First-principles data

Within r2SCAN, the YAsS(0 1 0) surface (Pnma) (terminated by YAsS over YAsS) is found to have a mean in-plane tensile surface stress of 0.8 N/m.

Within r2SCAN, a germanium-on-lanthanum substitution paired with a silicon-on-lanthanum substitution in hexagonal La2O3 is found to have a (0/2+) thermodynamic transition level above the valence band edge of 2.25 eV and a (2-/0) thermodynamic transition level above the valence band edge of 3.83 eV.

Within r2SCAN with HSE06 band edges, an indium-on-tin substitution in Ag2SnGeS4 (Pmn21) is found to have a number of unpaired electrons in the +1 charge state of 0.00, a number of unpaired electrons in the 0 charge state of 1 and a number of unpaired electrons in the -1 charge state of 0.00.

the NaTmS2(10-14) surface (R-3m) (terminated by S over NaTm, from the bulk band edges) was studied in r2SCAN (remark: 4f levels left out), where its E_vac − E_VBM equals 5.50 eV.

The (010) surface of TaNbB (Cmcm) (ending in Ta over Ta and, on the other side, ending in Nb over B) was studied in r2SCAN, where its average surface energy of the two slab faces equals 3.27 J/m2 and its mean tensile surface stress averaged over in-plane directions equals 3.2 N/m.

the β-MoO3(1 1 0) surface (P21/c) (terminated by 2 O over Mo2O3, from the bulk band edges) was studied in HSE06, where its E_vac − E_VBM equals 8.74 eV. Experimentally, MoO3 (Pnma) has an ionisation energy of 9.5 eV.

Within HSE06, a silicon-on-yttrium substitution paired with a missing yttrium atom in bixbyite Y2O3 (remark: the host may rearrange around Si_Y–v_Y(-4); Si_Y–v_Y(-4) may not be converged) is found to have a metastable (4-/3-) thermodynamic transition level above the valence band edge of 5.02 eV and a metastable (4-/3-) thermodynamic transition level below the conduction band edge of 0.64 eV.

A missing oxygen atom in Tm4O4(BO3)Cl (P21/c) (site 4e at 0.08 0.62 0.59) was studied in r2SCAN with HSE06 band edges (remark: further charges may be stable), where its number of unpaired electrons in the +2 charge state equals 0.00, its number of unpaired electrons in the +1 charge state equals 1, its number of unpaired electrons in the 0 charge state equals 0.00 and its number of unpaired electrons in the -1 charge state equals 1.